The V_Zn-In_Zn complex in wurtzite ZnO (space group P63mc) (in the lowest form on its migration path) was studied in GGA-PBEsol (remark: a rival form or path lies close; not checked against measurements), where its minimum eigenvalue of the elastic dipole tensor P(q = -1), electron chemical potential at the VBM (positive for a defect that expands the host) equals -0.7 eV, its median eigenvalue of Pij for q = -1 and EF = Ev (positive = lattice expansion) equals 5.3 eV and its elastic dipole tensor, max. principal value (q = -1, EF at VBM, > 0 for expansion) equals 5.6 eV.
The H_i-Al_Ti complex in anatase (TiO2) (in its lowest form at each charge) was studied in DD-r²SCAN (remark: not checked against measurements), where its lowest principal elastic dipole moment at charge 0 (positive sign: defect expands the lattice) equals -3.1 eV, its intermediate principal elastic dipole component, charge 0 (sign convention: positive = expansive) equals -2.2 eV and its largest principal value of the elastic dipole tensor in charge state 0 (positive for lattice expansion) equals -1.0 eV.
Within HSE, interstitial Au in 4H-SiC (space group P63mc) (in its lowest form at each charge) (remark: not checked against measurements) is found to have a minimum eigenvalue of the elastic dipole tensor P(q = +1), electron chemical potential at the VBM (positive for a defect that expands the host) of 22.8 eV, a median eigenvalue of Pij for q = +1 and EF = Ev (positive = lattice expansion) of 26.6 eV and an elastic dipole tensor, max. principal value (q = +1, EF at VBM, > 0 for expansion) of 26.8 eV.
Within HSE, a Ge_Al center in wurtzite AlN (space group P63mc) (in its lowest form at each charge) (remark: not checked against measurements) is found to have a minimum eigenvalue of the elastic dipole tensor P(q = -1), electron chemical potential at the VBM (positive for a defect that expands the host) of 11.6 eV, a median eigenvalue of Pij for q = -1 and EF = Ev (positive = lattice expansion) of 11.6 eV and an elastic dipole tensor, max. principal value (q = -1, EF at VBM, > 0 for expansion) of 12.9 eV.
The P_N-P_N complex in alpha-GaN (in its lowest form at each charge) was studied in HSE (remark: not checked against measurements), where its minimum eigenvalue of the elastic dipole tensor P(q = +2), electron chemical potential at the VBM (positive for a defect that expands the host) equals 17.6 eV, its median eigenvalue of Pij for q = +2 and EF = Ev (positive = lattice expansion) equals 40.2 eV and its elastic dipole tensor, max. principal value (q = +2, EF at VBM, > 0 for expansion) equals 43.4 eV.
The V_O-V_Al complex in α-Al2O3 (in its lowest form at each charge) was studied in r²SCAN (remark: not checked against measurements), where its minimum eigenvalue of the elastic dipole tensor P(q = -1), electron chemical potential at the VBM (positive for a defect that expands the host) equals 1.7 eV, its median eigenvalue of Pij for q = -1 and EF = Ev (positive = lattice expansion) equals 5.4 eV and its elastic dipole tensor, max. principal value (q = -1, EF at VBM, > 0 for expansion) equals 13.3 eV.
A Cr_Ru center in hcp Ru was studied in RPBE (remark: the same calculation in PBEsol missed its lab check), where its algebraically smallest eigenvalue of Pij, the elastic dipole tensor (positive if the crystal expands) equals -3.4 eV, its second-largest principal component of the elastic dipole tensor (positive if the defect expands the lattice) equals -3.3 eV and its largest eigenvalue of the defect force-dipole tensor (positive when the defect expands the lattice) equals -3.3 eV.
Within r²SCAN, Rh on Si's site in beta-Si3N4 (space group P63/m) (in its lowest form at each charge) (remark: the supercell may bias an open shell's anisotropy; not checked against measurements) is found to have a minimum eigenvalue of the elastic dipole tensor P(q = -1), electron chemical potential at the VBM (positive for a defect that expands the host) of 4.5 eV, a median eigenvalue of Pij for q = -1 and EF = Ev (positive = lattice expansion) of 17.5 eV and an elastic dipole tensor, max. principal value (q = -1, EF at VBM, > 0 for expansion) of 21.5 eV.
The V_O-V_Ge complex in argutite (GeO2) (in its lowest form at each charge) was studied in DD-r²SCAN (remark: the supercell may bias an open shell's anisotropy; not checked against measurements), where its minimum eigenvalue of the elastic dipole tensor P(q = -1), electron chemical potential at the VBM (positive for a defect that expands the host) equals -1.6 eV, its median eigenvalue of Pij for q = -1 and EF = Ev (positive = lattice expansion) equals 4.0 eV and its elastic dipole tensor, max. principal value (q = -1, EF at VBM, > 0 for expansion) equals 19.5 eV.
A Cu_Si center in zinc-blende Si0.5Ge0.5 (an ordered alloy, in its lowest form at each charge) was studied in r²SCAN (remark: the spin is unsure; not checked against measurements), where its minimum eigenvalue of the elastic dipole tensor P(q = -1), electron chemical potential at the VBM (positive for a defect that expands the host) equals -9.1 eV, its median eigenvalue of Pij for q = -1 and EF = Ev (positive = lattice expansion) equals 2.6 eV and its elastic dipole tensor, max. principal value (q = -1, EF at VBM, > 0 for expansion) equals 2.6 eV.
The N_O-Cl_O complex in beta-Ga2O3 (in its lowest form at each charge) was studied in HSE (remark: the pair may not be bound; not checked against measurements), where its minimum eigenvalue of the elastic dipole tensor P(q = +2), electron chemical potential at the VBM (positive for a defect that expands the host) equals 10.0 eV, its median eigenvalue of Pij for q = +2 and EF = Ev (positive = lattice expansion) equals 18.2 eV and its elastic dipole tensor, max. principal value (q = +2, EF at VBM, > 0 for expansion) equals 19.2 eV.
A vacancy of B next to interstitial H in cubic BAs (space group F-43m) (in its lowest form at each charge) was studied in r²SCAN (remark: not checked against measurements), where its lowest principal elastic dipole moment at charge 0 (positive sign: defect expands the lattice) equals 0.6 eV, its intermediate principal elastic dipole component, charge 0 (sign convention: positive = expansive) equals 0.6 eV and its largest principal value of the elastic dipole tensor in charge state 0 (positive for lattice expansion) equals 8.1 eV.